{"formula": "Al2ZnAgSc4", "sg": "R-3m", "xc": "r²SCAN", "electric field gradient V_zz at Al [×10²¹ V/m²]": -0.04, "EFG asymmetry parameter η at the Al site": 0.00, "magnitude of C_Q(Al) [MHz]": 0.154, "position of the highest-frequency peak in the aluminum NQR spectrum [MHz]": 0.046}
{"formula": "AlIn8La2", "sg": "P4/mmm", "xc": "r²SCAN", "electric field gradient V_zz at La [×10²¹ V/m²]": -0.11, "EFG asymmetry parameter η at the La site": 0.00, "magnitude of C_Q(La) [MHz]": 0.558, "position of the highest-frequency peak in the lanthanum NQR spectrum [MHz]": 0.119, "electric field gradient V_zz at Al [×10²¹ V/m²]": -0.23, "EFG asymmetry parameter η at the Al site": 0.00}
{"formula": "SnP2", "sg": "Pa-3", "xc": "r²SCAN", "electric field gradient V_zz at Sn [×10²¹ V/m²]": 0.00, "electric field gradient V_zz at P [×10²¹ V/m²]": 3.78, "EFG asymmetry parameter η at the P site": 0.00}
{"formula": "SnFe6Sc12", "sg": "Im-3", "xc": "r²SCAN", "electric field gradient V_zz at Sc [×10²¹ V/m²]": -2.90, "EFG asymmetry parameter η at the Sc site": 0.22, "magnitude of C_Q(Sc) [MHz]": 15.4, "position of the highest-frequency peak in the scandium NQR spectrum [MHz]": 3.29, "electric field gradient V_zz at Fe [×10²¹ V/m²]": -4.95, "EFG asymmetry parameter η at the Fe site": 0.31}
{"formula": "Sc3Rh2PdSn3", "sg": "P-62m", "xc": "r²SCAN", "electric field gradient V_zz at Sc [×10²¹ V/m²]": 2.03, "EFG asymmetry parameter η at the Sc site": 0.29, "magnitude of C_Q(Sc) [MHz]": 10.8, "position of the highest-frequency peak in the scandium NQR spectrum [MHz]": 2.30, "electric field gradient V_zz at Rh [×10²¹ V/m²]": 13.7, "EFG asymmetry parameter η at the Rh site": 0.00}
{"formula": "SnNaSbTe3", "sg": "P3m1", "xc": "r²SCAN+rVV10", "electric field gradient V_zz at Sb [×10²¹ V/m²]": 0.96, "EFG asymmetry parameter η at the Sb site": 0.00, "magnitude of C_Q(Sb) [MHz]": 12.6, "position of the highest-frequency peak in the antimony NQR spectrum [MHz]": 3.77}
{"formula": "PbSr2BaO5", "sg": "Immm", "xc": "r²SCAN", "electric field gradient V_zz at Ba [×10²¹ V/m²]": 11.7, "EFG asymmetry parameter η at the Ba site": 0.24, "magnitude of C_Q(Ba) [MHz]": 66.7, "position of the highest-frequency peak in the barium NQR spectrum [MHz]": 33.7, "electric field gradient V_zz at Sr [×10²¹ V/m²]": -7.07, "EFG asymmetry parameter η at the Sr site": 0.71}
{"formula": "TcSrN3", "sg": "C2/c", "xc": "r²SCAN", "electric field gradient V_zz at Tc [×10²¹ V/m²]": 5.36, "EFG asymmetry parameter η at the Tc site": 0.53, "magnitude of C_Q(Tc) [MHz]": 16.7, "position of the highest-frequency peak in the technetium NQR spectrum [MHz]": 2.72}
{"formula": "Au4Pd4Mn", "sg": "I4/mmm", "xc": "r²SCAN", "electric field gradient V_zz at Mn [×10²¹ V/m²]": 0.73, "EFG asymmetry parameter η at the Mn site": 0.00, "magnitude of C_Q(Mn) [MHz]": 5.79, "position of the highest-frequency peak in the manganese NQR spectrum [MHz]": 1.74, "electric field gradient V_zz at Pd [×10²¹ V/m²]": 2.30, "EFG asymmetry parameter η at the Pd site": 0.44}
{"formula": "Li2KPS4", "sg": "I-42m", "xc": "r²SCAN", "electric field gradient V_zz at K [×10²¹ V/m²]": 0.187, "EFG asymmetry parameter η at the K site": 0.00, "magnitude of C_Q(K) [MHz]": 0.272, "position of the highest-frequency peak in the potassium NQR spectrum [MHz]": 0.136, "electric field gradient V_zz at Li [×10²¹ V/m²]": 0.138, "EFG asymmetry parameter η at the Li site": 0.00}
{"formula": "Al5Rh4Zr", "sg": "P4/mmm", "xc": "r²SCAN", "electric field gradient V_zz at Zr [×10²¹ V/m²]": 3.91, "EFG asymmetry parameter η at the Zr site": 0.00, "magnitude of C_Q(Zr) [MHz]": 16.6, "position of the highest-frequency peak in the zirconium NQR spectrum [MHz]": 4.99}
{"formula": "Hf2ZnP", "sg": "P21/m", "xc": "r²SCAN", "electric field gradient V_zz at Zn [×10²¹ V/m²]": -4.94, "EFG asymmetry parameter η at the Zn site": 0.83, "magnitude of C_Q(Zn) [MHz]": 14.6, "position of the highest-frequency peak in the zinc NQR spectrum [MHz]": 3.97, "electric field gradient V_zz at P [×10²¹ V/m²]": 2.30, "EFG asymmetry parameter η at the P site": 0.36}
{"formula": "W3ThCs2O12", "sg": "R-3m", "xc": "r²SCAN", "electric field gradient V_zz at Cs [×10²¹ V/m²]": -1.45, "EFG asymmetry parameter η at the Cs site": 0.00, "magnitude of C_Q(Cs) [MHz]": 0.120, "position of the highest-frequency peak in the cesium NQR spectrum [MHz]": 0.026, "electric field gradient V_zz at Th [×10²¹ V/m²]": 0.85, "EFG asymmetry parameter η at the Th site": 0.00}
{"formula": "Ni12TbB6", "sg": "R-3m", "xc": "r²SCAN", "electric field gradient V_zz at B [×10²¹ V/m²]": 0.60, "EFG asymmetry parameter η at the B site": 0.47, "magnitude of C_Q(B) [MHz]": 0.584, "position of the highest-frequency peak in the boron NQR spectrum [MHz]": 0.303}
{"formula": "SrNi2In9", "sg": "P6/mmm", "xc": "r²SCAN", "electric field gradient V_zz at Sr [×10²¹ V/m²]": -0.51, "EFG asymmetry parameter η at the Sr site": 0.00, "magnitude of C_Q(Sr) [MHz]": 3.79, "position of the highest-frequency peak in the strontium NQR spectrum [MHz]": 0.632, "electric field gradient V_zz at Ni [×10²¹ V/m²]": -0.99, "EFG asymmetry parameter η at the Ni site": 0.00}
{"formula": "TiSc2Ag2S6", "sg": "P-31m", "xc": "r²SCAN", "electric field gradient V_zz at Ti [×10²¹ V/m²]": -0.62, "EFG asymmetry parameter η at the Ti site": 0.00, "magnitude of C_Q(Ti) [MHz]": 3.71, "position of the highest-frequency peak in the titanium NQR spectrum [MHz]": 0.796, "electric field gradient V_zz at S [×10²¹ V/m²]": -3.75, "EFG asymmetry parameter η at the S site": 0.92}